Q: What does r2SCAN shifted to the HSE06 gap give for KRhPbH6 (F-43m)?
A: The static refractive index n(0) is 2.28, the ion-clamped dielectric constant is 5.21, the optical constant n at 589 nm is 2.41, the constringence is 13, the photon energy at which the direct absorption coefficient reaches 1 μm⁻¹ is 3.06 eV and the theoretical energy difference ΔE (absorption onset minus band gap) is 0.24 eV.

Q: What does r2SCAN+rVV10 give for CsAuSnS3 (C2/m)?
A: The electron band mass is 0.48 m₀.

Task: estimate the HSE06 result for WIn2O6 (P2/c).
Answer: theoretical energy band gap 3.9 eV

Task: estimate the r2SCAN with spin–orbit coupling result for ScTlP2Se7 (C2).
Answer: spin splitting of the valence band 51 meV and conduction-electron spin splitting 25 meV

Q: What does r2SCAN give for AlRuVTa (F-43m)?
A: The V/N is 15 Å³ per atom.

Q: What does r2SCAN+rVV10 give for C12H12Cl2N2Zn (P21/m)?
A: The hole eff. mass (b direction) is 1.8 m₀, the m* of holes at 6° from the a-axis is 4.3 m₀ and the hole eff. mass (6° from ab-plane normal) is 27 m₀.

Task: estimate the r2SCAN result for Ga4RuSc5 (P4/mmm).
Answer: V/N 18 Å³ per atom

Q: What does r2SCAN+rVV10 give for C4HN5 (P21/c)?
A: The energy separation ΔE to the next valence band is 0.00 eV.

Q: What does r2SCAN give for ZnCu2Sr (R3m)?
A: The spectral width of the hyperbolic regime is 0.00 eV and the mean ε2 over 800–2500 nm (interband only, no Drude term) is 28.

Q: What does r2SCAN+rVV10 give for HgCd3Te4 (P-4m2)?
A: The average QTAIM atomic volume of Hg is 29.9 Å3, the average QTAIM atomic volume of Cd is 24.6 Å3 and the average QTAIM atomic volume of Te is 43.3 Å3.

Task: estimate the r2SCAN+rVV10 result for C4H9NO (P21/c).
Answer: modulus of the nitrogen nuclear quadrupole coupling e²Qq/h 2.79 MHz and maximum nitrogen nuclear quadrupole resonance (NQR) frequency 2.34 MHz

Task: estimate the r2SCAN+rVV10 result for Tl2GeSe2S (C2/m).
Answer: theoretical Eg^dir (with SOC) 1.68 eV

Q: What does r2SCAN+rVV10 give for K3Rb2S3 (I4/m)?
A: The electron effective mass me* along the c direction is 0.25 m₀.

Task: estimate the r2SCAN with spin–orbit coupling result for n = 3 Ruddlesden-Popper Ti3Ca4O10.
Answer: spin splitting of the valence band 0.00 meV, valence-band linear Rashba/Dresselhaus spin-splitting coefficient 0.00 eV Å, conduction-electron spin splitting 0.00 meV and linear spin-splitting coefficient of the conduction band 0.00 eV Å

Q: What does r2SCAN give for ordered Ba0.5Ca0.5Ag (P4/mmm)?
A: The 5d-projected local density of states at the Fermi level per eV per barium atom is 1.12, the 3d-projected local density of states at the Fermi level per eV per calcium atom is 0.61 and the 4d-projected local density of states at the Fermi level per eV per silver atom is 0.030.

Task: estimate the r2SCAN+U result for Ti4RbO8 (Cm).
Answer: shortest Ti–O bond length 1.85 Å and shortest Rb–O bond length 2.97 Å